First-principles data

compound	space group	system	theory	remark	result
pyrite-type MgTe2	Pa-3	-	DFT-r2SCAN	-	conduction-band effective mass 0.64 mₑ
BeZnSi2N4	Pc	temperature: 300	DFT-r2SCAN	-	largest eigenvalue of κ_lat (r2SCAN, phonon BTE, T = 300 K) 40.93 W/m-K; κL (avg., isotopically pure, 300 K, r2SCAN-BTE) 39.16 W/m-K; four-phonon scattering fraction for heat-carrying modes at room temperature from the Boltzmann transport equation with r2SCAN 1.8 %; Λ at κ_cum/κL = 0.5 (r2SCAN phonon BTE, 300 K) 268.8 nm; lattice thermal conductivity κa at room temperature from r2SCAN BTE calculations 35.20 W/m-K; lattice thermal conductivity along the b axis at room temperature (BTE, r2SCAN) 36.06 W/m-K
Cd12Sr2Li3Na (20-23)	P-6m2	-	DFT-r2SCAN	-	surface energy per unit area 0.66 J m-2
Li5CuAl2	R-3m	-	DFT-r2SCAN	-	magnetization M 0.00 μB per atom
RuNb4Ta4 (0001)	R3	-	r2SCAN+rVV10	-	surface energy per unit area 3.01 J m-2
Nb3S2	I4/mmm	-	a learned potential, harmonic, on a structure that the potential relaxed and DFT didn't	-	lowest zone-center optical phonon frequency (MLIP, imaginary shown as negative) 83 cm-1; maximum phonon frequency at Γ from a machine-learned interatomic potential (no NAC) 326 cm-1; lowest vibrational wavenumber among modes that double the unit cell (machine-learned force field, negative when imaginary) 51 cm-1; largest imaginary phonon frequency from a machine-learning potential (given as negative, 0 if none) 0 cm-1; highest phonon frequency from a machine-learned interatomic potential 344 cm-1; ⟨ωph⟩ (ML potential) 216 cm-1
Ba2InNbO6	Fm-3m	-	r2SCAN with the gap of HSE06, with independent particles	-	k_film(248 nm) 0.00; index of refraction of the film at 248 nm 2.57
Y5Si3C (0001)	P63/mcm	-	DFT-r2SCAN	-	workfunction 2.47 eV
Bi2MgTe4	R-3m	-	DFT-HSE06	-	calculated lowest direct bandgap 1.18 eV
Mn3V2O8 (manganese orthovanadate)	Cmce	-	Meep, on r2SCAN with the gap of HSE06	-	248 nm extinction ratio as a wire-grid polarizer 20.1 dB; wire grid polarizer transmission (248 nm) 49 %
Sn2LiTe3 (10-12)	P-3m1	-	r2SCAN+rVV10	-	surface energy per unit area 0.35 J m-2
MnMg3S4	P-43m	-	DFT-r2SCAN	-	K0 60 GPa
AcCN2Cl	P21/m	-	DFT-HSE06	-	volume 17.4 Å³/atom
Be3Pd2Rh	P4/mmm	-	r2SCAN, from the optical spectrum	-	conduction-electron plasma energy 5.94 eV
InLuO3	P63cm	-	r2SCANh	-	formation enthalpy -2.84 eV atom⁻¹
MoY3O6	R-3	-	DFT-HSE06	without scattering by spins	lattice thermal conductivity κa at room temperature (Boltzmann transport, HSE06 hybrid functional) 15.26 W/m-K; lattice thermal conductivity along the b axis at room temperature from the Boltzmann transport equation with HSE06 15.26 W/m-K; HSE06 κph(300 K) along the crystallographic c axis from the Peierls–Boltzmann equation 12.72 W/m-K; directionally averaged lattice thermal conductivity κL of the isotopically pure crystal at room temperature from the HSE06 phonon BTE 14.50 W/m-K; highest principal lattice thermal conductivity at room temperature from the Peierls–Boltzmann equation with the HSE06 hybrid functional 15.26 W/m-K
HgBa4O	Cmcm	-	rev-vdW-DF2	-	calculated Eg 0.00 eV
monoclinic silver antimony sulfide	C2/c	-	perturbation theory for the dielectric response (r2SCAN)	-	electronic dielectric constant used for the polaron calculation 9.25
rock-salt magnesium sulfide	-	start: r²SCAN	G₀W₀@r2SCAN	-	G0W0-corrected r2SCAN minimum direct band gap 5.65 eV; Eg,dir − Eg (G0W0 on r2SCAN) 0.89 eV
Ca3Ba3Sb2N2	P63/mmc	-	r2SCAN+rVV10	-	shear modulus of elasticity 38 GPa; modulus of elasticity 91 GPa
HfS2 (hafnium disulfide)	Pnma	-	Slack's formula on r2SCAN's elastic constants	-	Slack-model lattice thermal conductivity κL at room temperature 1.3 W/m-K
In3Nb12Ta	Fm-3	-	DFT-r2SCAN	-	volume 18.6 Å³/atom
Ti5ZrN4	C2/m	-	PBEsol, Reuss's bound at 300 K	-	PBEsol Reuss bulk modulus KR at room temperature 204.0 GPa
InSb3Se6	P21/m	-	perturbation theory (r2SCAN)	-	high-frequency dielectric constant used as input to AMSET 12.7